| Formula | Space group | System | Functional | Remark | Result |
|---|---|---|---|---|---|
| Ru(0001) with one hcp-bound O atom per four top-layer Ru atoms (2×2 periodicity) | - | C atom (bonded to H, 2 C and Ru; one of 4 alike) of intact adsorbed tricarbonyl(1,3-cyclohexadiene)ruthenium, areal coverage of 0.99 per square nanometer | RPBE ΔSCF on r²SCAN+rVV10 geometries | not checked against measurements | core-level C 1s binding-energy shift (relative to C bonded to H, 2 C and Ru in gaseous Ru(chd)(CO)3, a mean over 4 such atoms, after adding the adsorbate-free surface's work function) -1.42 eV |
| ordered Hf$_{0.5}$Zr$_{0.5}$O$_{2}$ | Pc | Sc$_{Hf}$–N$_{O}$ pair, polar orthorhombic phase, Hf and Zr in alternate (001) planes, charge +1, spin 1/2, on the O site with 2 Hf and 1 Zr at a mean 2.11 Å, about C1 symmetry, nucleus: Sc with 6 O at 2.00 to 2.27 Å and 1 N at 2.08 Å, part of the defect, 2.08 Å from the atom with the most spin | DD-PBE0 on HSE06 geometries | not checked against measurements | ⁴⁵Sc quadrupolar coupling constant C$_{Q}$ 24.4 MHz |
| chlorinated α-Al$_{2}$O$_{3}$(0001), with 5.1 terminal Cl and 5.1 bridging OH per nm² | - | C atom (in C2H5Zn; bonded to 3 H and C) of the adsorbed product of the step O-H* + ZnEt2 → O-ZnEt* + C2H6, areal coverage of 0.73 per square nanometer | r²SCAN on r²SCAN+rVV10 geometries | the product may have lower forms | Bader atomic charge q(C) in the electronic ground state 0.02 e; final-state Bader charge of C, including the core-hole charge -1.12 e; adsorbate's uptake of Bader electrons in response to core ionisation (overstates the charge transfer) 0.14 |
| the reaction ScCp2Cl* → ScCpCl* + (Cp)* on Al/Sc-terminated Al3Sc(111) precovered with 2.5 (Cp) per nm² | - | 2.03 nm² cell | harmonic transition-state theory on optB88-vdW//rev-vdW-DF2 | the same calculation in rev-vdW-DF2 missed its lab check on clean surfaces' barriers; an adsorbed state may be short-lived; the path may rise further; a lower path may have been missed; only an estimate, as no saddle converged; may be too fast, as any rise to the separated fragments isn't counted; DFT didn't follow the whole path | log10(k$_{f}$/s⁻¹) at 200 °C -0.4; log10(k$_{f}$/s⁻¹) at 300 °C 2.0; log10(k$_{f}$/s⁻¹) at 400 °C 3.7 |
| shorted capacitor of wurtzite Al0.67Sc0.33N (0001) on Pt(111) and under W-ended WN(0001) | - | 8 cation planes thick, ordered alloy with zigzag chains of the rarer cation, fcc Pt and NiAs-type WN strained to fit the film, abrupt single-domain model, polarized toward the top interface, at the interface that the polarization points toward | r²SCAN+rVV10 | not checked against measurements | d(outermost film cations–first electrode plane) 2.58 Å; corrugation of the electrode plane nearest the film 0.24 Å; net Bader charge on the half of the electrode adjacent to the interface -3.75 e/nm²; average net Bader charge of the outermost N in the film -2.21 e; furthest extent of the film's nitrogen beyond its last cation layer towards the electrode -0.42 Å |
| A-lanthana | - | point defect Fe$_{La}$, charge +1, spin 3, about Cs symmetry, nucleus: La with 7 O at 2.33 to 2.71 Å, 3.38 Å from the atom with the most spin | HSE06 | hardly checked against measurements for such a metal; the isotropic part lacks core polarization | isotropic hyperfine constant a$_{iso}$ of ¹³⁹La 4.50 MHz; anisotropic HF constant b of ¹³⁹La (defined by A∥ = a + 2b) 0.57 MHz |
| (111) surface of germanium with every outermost atom terminated by a single hydrogen atom | - | etch step (*Ge)3GeH + N2O(g) → (*Ge)2GeH-O-*Ge + N2(g) (N2O inserting O into the Ge-Ge back bond), cell area 1.25 nm² | r²SCAN+rVV10 | this method missed its lab check on barriers; a lower path may exist | activation energy E$_{a}$ with respect to the adsorbed reactant state 2.15 eV; transition state energy E$_{TS}$ referenced to the free reactants 2.01 eV; E$_{a}$,rev (from adsorbed products) 4.24 eV; overall activation energy (maximum energy rise from any state to any later state, desorption included) 2.15 eV |
| Ge dangling bond with three O back-bonds plus an added F atom near the interface between GeO$_{2}$ and Ge(110) | - | 2.0 Å into the a-GeO$_{2}$ from interface 2 | r2SCAN | one site in one model; the site was built around H, so may be tight; a lower structure may be missing; not checked against measurements | E$_{b}$(F) at constant q = 0 (vs. free F atom, E$_{b}$ > 0 means bound) 5.12 eV; fluorine binding energy referenced to the free atom for a Fermi level at the germanium valence band edge (positive when bound) 5.12 eV; binding energy relative to an isolated F atom with the Fermi level at Ge midgap (positive = bound) 5.12 eV; F detachment energy to a free atom (electron chemical potential at the Ge conduction band bottom, positive if bound) 5.12 eV |
| a 2-atom Co cluster on bare GaN(10-10) | - | lowest form found, unreacted with the surface | rev-vdW-DF2 | the same calculation in r2SCAN+rVV10 missed its lab check; the intact adatom is only metastable | E$_{b}$/n relative to isolated adatoms (positive = attractive) 0.73 eV; adatom detachment energy (one atom, final state an isolated adatom) 1.47 eV |
| aluminum nitride | - | Sc$_{Al}$–Hf$_{Al}$ pair, lowest-energy configuration for each charge state | HSE06 | its two charges lie on unlike sites or axes; not checked against measurements | (0/-1) thermodynamic transition level above the valence band edge 5.16 eV; pressure coefficient of ε(0/-1) − E$_{V}$ 2 meV/GPa; rate of change with pressure of E$_{C}$ − E$_{T}$ for the (0/-1) level 42 meV/GPa |
| Si(111), with one OH on each top Si atom | - | ordered monolayer of the aminosilane C22H49NSi (O-H* + R-SiMe2(NMe2) → O-SiMe2R* + HNMe2, R = octadecyl) | BEEF-vdW on rev-vdW-DF2 geometries | not checked against measurements; a small difference, which magnifies errors | energy change per molecule added on taking the packing density from 2.23 to 2.61 per nm² (negative if energy is released) -1.4 eV; energy change per molecule added on taking the packing density from 2.61 to 3.13 per nm² (negative if energy is released) 1.3 eV |
| amorphous In-Zn oxide (In:Zn = 1:2) | - | O atom (neighbours Zn at 1.86 Å (which has 4 O), Zn at 1.98 Å (3 O), In at 2.07 Å (5 O); 2.67 Å from the defect) at interstitial H (charge -1; as H on metal; nearest metals Zn at 1.6 Å, In at 2.2 Å, Zn at 2.4 Å, Zn at 3.1 Å and In at 3.3 Å) | HSE06 on r²SCAN geometries | such values missed their lab check; a learned potential made the glass; usually not the lowest form at this charge | ¹⁷O quadrupole coupling C_Q (eQV_zz/h) 3.92 MHz; EFG asymmetry parameter η 0.38 |
| amorphous ternary oxide containing gallium and zinc in a mole ratio of 2 to 1 | - | Zn atom (with a share of the trapped electrons; neighbours O at 1.95, 1.98 and 2.06 Å; nearest metal Ga at 2.31 Å; 2.45 Å from the defect) at interstitial H (charge -1; as a hydroxyl; nearest metals Zn at 2.2 Å, Zn at 2.5 Å, Ga at 2.5 Å, Ga at 2.7 Å and Ga at 2.7 Å) | LAK ΔSCF on r²SCAN geometries | not checked against measurements; a learned potential made the glass; the structure isn't a minimum in HSE06; metals trap two of the electrons; includes a lasting rearrangement of the glass; without the cell's charged background, about 0.2 eV higher per unit of positive charge | Zn 2p core-level shift (CLS) from the mean Zn binding energy in the pristine film -0.43 eV |
| non-crystalline Ga$_{2}$O$_{3}$ | - | Ga atom (bonded to 5 O at 1.87 to 1.98 Å) (the higher in coupling of 2 such), defect-free quenched configuration #6 | LAK on r²SCAN geometries | such values missed their lab check; a learned potential made the glass | ⁷¹Ga C_Q 19.0 MHz |
| In-As bond-breaking step in wet etching of InAs (modeled by the In(OH)$_{2}$(H$_{2}$O)-AsH$_{2}$ cluster) by liquid water | - | no additional explicit H2O molecules, 1 mol/L etchant, hydrolytic route | LC-ωPBE-D3(BJ)/SMD//B3LYP-D4 | this method missed its lab check; in ωB97M-V/SMD it lies below a neighboring minimum, so is no barrier from that side; includes the metal's uptake of water; the metal may hold too few waters | free energy of the second transition state (In–As bond breaking) relative to the isolated reactants at 25 °C 59.8 kJ/mol |
| amorphous SiO$_{2}$ slab bearing 4.1 OH per square nanometer of surface | - | band of the antisymmetric Si-O stretch of OH bonded to Si (mixed with the Si-O stretch of O bonded to Hf and Si; 2 modes per cell) at the reacting site before the step O-H* + (O)2Hf(NEtMe)2* → (O)3Hf(NEtMe)* + HNEtMe (earlier: Hf(NEtMe)4 binds at O-H and loses NEtMe as HNEtMe, then the grafted group loses NEtMe as HNEtMe to another O-H), 1.5 nm² surface cell | rev-vdW-DF2 | such values missed their lab check in r2SCAN+rVV10; one small patch, and a learned potential made the glass | ω$_{harm}$ (intensity-weighted mean) 999 cm⁻¹ |